{"compound": "C13H14FNO7S", "space_group": "P21", "method": "r2SCAN meta-GGA", "E_g (r2SCAN, no SOC) [eV]": 3.56}
{"compound": "LaPd2H3 (lanthanum palladium hydride)", "space_group": "No. 9", "method": "r2SCAN meta-GGA", "E_g (r2SCAN, no SOC) [eV]": 1.02}